Computed values

Task: estimate the transition-state theory on r2SCAN+rVV10 (no better than guessing on published processes) result for the initial uptake of bis(2,4-dimethylpentadienyl)ruthenium with no inhibitor on bare Ru(0001) versus amorphous TiO2 with 4.1 OH per nm² (precursor at 10 Pa) (remark: this method missed its lab check on sticking probabilities; first steps on ideal surfaces, not a film's selectivity; one patch of a glass that a learned potential made; the limits are for a further step that takes 1 s or no time; this approach missed its lab check on selectivity; uptake on Ru(0001) may be too high; uptake on TiO2 may be too high).
Answer: upper limit of log10 of the uptake rate on Ru(0001) over that on TiO2 (150 °C) 1.6